DFT results

Crystal, System, Method, Remark, net Mo deposition per ALD cycle at 100 °C [atoms/nm²], net Mo deposition per ALD cycle at 200 °C [atoms/nm²], net Mo deposition per ALD cycle at 300 °C [atoms/nm²], net Mo deposition per ALD cycle at 400 °C [atoms/nm²]
molybdenum thermal ALD on the Mo(110) surface by alternating Mo(PF₃)₆ and (CH₃)₂NNH₂ pulses, "doses: 10 Pa for 2 s then 100 Pa for 10 s, with 5 s purges", a mean-field microkinetic model on rev-vdW-DF2 (worse than guessing on published processes), "this model missed its lab check; saturation is unsure, as dense layers rebuild the surface; no growth of Mo, with solid C favoured; that may be false, as this functional puts deposition too far uphill", 0.00, 0.00, 0.00, 0.00